First-principles data

RbK2Ag3P2 in R-3m by HSE06 → theoretical band-gap energy 1.7 eV
triclinic RbAg2MoBr8 in P-1, #2 by r2SCAN+U+rVV10 → theoretical band-gap energy 0.0 eV
triclinic C14H13N3O2S in P-1, #2 by HSE06 → theoretical band-gap energy 3.4 eV
monoclinic K3NpSb2Te6 in C2/m, #12 by r2SCAN+rVV10 → theoretical band-gap energy 1.4 eV
hexagonal PaHCl2 in P63/mmc, #194 by HSE06 → theoretical band-gap energy 0.2 eV
rhombohedral MnPt3Te8 in R-3m, #166 by HSE06 → theoretical band-gap energy 0.0 eV
orthorhombic SrCaPdO3 in Imm2, #44 by HSE06 → theoretical band-gap energy 2.2 eV
RbCu2I3 in Pnma by HSE06 → theoretical band-gap energy 3.6 eV